Calculated properties

## Mo2Ni3Ag3 (Pm), +1.5% shear strain between [010] and [100]
DFT-PBEsol results
mean nearest-neighbour (NN) spacing: 2.525 Å
minimum first-shell coordination distance d_min of Ag: 2.599 Å
longest Ag bond length in the first coordination shell: 2.930 Å

## Al2SeS, sheet, +1.5% biaxial strain in its plane
DFT-PBEsol results
mean nearest-neighbour (NN) spacing: 2.398 Å
z_max − z_min of the atomic positions: 4.788 Å
minimum first-shell coordination distance d_min of S: 2.355 Å
longest S bond length in the first coordination shell: 2.355 Å

## Fe2RhCo (P4/mmm, #123), [100]–[001] shear strain: +2.25%
DFT-PBEsol results
mean nearest-neighbour (NN) spacing: 2.457 Å
minimum first-shell coordination distance d_min of Rh: 2.547 Å
longest Rh bond length in the first coordination shell: 2.907 Å

## SnSi2CGe2 (Cm, #8), [001]–[010] shear strain: +3.38%
DFT-PBE results
mean nearest-neighbour (NN) spacing: 2.144 Å
minimum first-shell coordination distance d_min of Sn: 2.259 Å
longest Sn bond length in the first coordination shell: 2.259 Å

## InGaNSb (P3m1, #156), (0001) biaxial strain, ε_∥ = +1%, ε_⊥ = 0
DFT-PBEsol results
mean nearest-neighbour (NN) spacing: 2.193 Å
minimum first-shell coordination distance d_min of N: 1.936 Å
longest N bond length in the first coordination shell: 1.936 Å

## GeSi6C (P1), on the lattice of SnSi6C
DFT-PBEsol results
mean nearest-neighbour (NN) spacing: 2.167 Å
average distance from the Ge site to its 4 nearest neighbors: 2.458 Å

## CrMoN2 (Cm, #8)
DFT-PBEsol results
remark: doubtful: the cells may differ in a second way, such as a distortion that only some of them made, so their differences needn't come from the stated change
mean nearest-neighbour (NN) spacing: 2.038 Å
minimum first-shell coordination distance d_min of Mo: 2.035 Å
longest Mo bond length in the first coordination shell: 2.186 Å

## SnGeSe2 (Pmc21), on the lattice of SnGeS2
rev-vdW-DF2 results
mean nearest-neighbour (NN) spacing: 2.598 Å
average distance from the Se site to its 3 nearest neighbors: 2.674 Å

## MgCd3Te4 (P3m1, #156), +3% strain along [11-20], no Poisson relaxation
DFT-PBE results
mean nearest-neighbour (NN) spacing: 2.862 Å
minimum first-shell coordination distance d_min of Cd: 2.871 Å
longest Cd bond length in the first coordination shell: 2.891 Å

## BaPbSn2O6 (P4/mmm), +1.6% uniaxial strain along [110], other dimensions held
DFT (r2SCAN) results
mean nearest-neighbour (NN) spacing: 2.226 Å
minimum first-shell coordination distance d_min of O: 2.033 Å
longest O bond length in the first coordination shell: 2.073 Å

## orthorhombic FeSe (Cmme, #67), (001) biaxial strain, ε_∥ = +1.5%, ε_⊥ = 0
rVV10 results
mean nearest-neighbour (NN) spacing: 2.388 Å
minimum first-shell coordination distance d_min of Fe: 2.388 Å
longest Fe bond length in the first coordination shell: 2.685 Å

## 4H-SiC (P63mc, #186), (0001) biaxial strain, ε_∥ = +3.6%, ε_⊥ = 0
DFT-PBE results
mean nearest-neighbour (NN) spacing: 1.915 Å
minimum first-shell coordination distance d_min of C: 1.911 Å
longest C bond length in the first coordination shell: 1.951 Å

## FeCoPdNi (Pmmm, #47), [001]–[100] shear strain: +2.4%
DFT-PBEsol results
mean nearest-neighbour (NN) spacing: 2.525 Å
minimum first-shell coordination distance d_min of Ni: 2.525 Å
longest Ni bond length in the first coordination shell: 2.595 Å

## SnGeSSe3 (P3m1), -2.4% biaxial strain in the (0001) plane, other dimensions held
r2SCAN+D3(BJ) results
mean nearest-neighbour (NN) spacing: 2.564 Å
minimum first-shell coordination distance d_min of Se: 2.545 Å
longest Se bond length in the first coordination shell: 2.642 Å

## YIn2N3 (Immm, #71), in the YSc2N3 lattice
DFT-PBE results
mean nearest-neighbour (NN) spacing: 2.303 Å
average distance from the In site to its 6 nearest neighbors: 2.319 Å

## Cr2PBr2I (Pmm2, #25), [100]–[001] shear strain: +3%
rev-vdW-DF2 results
mean nearest-neighbour (NN) spacing: 2.488 Å
minimum first-shell coordination distance d_min of P: 2.332 Å
longest P bond length in the first coordination shell: 2.338 Å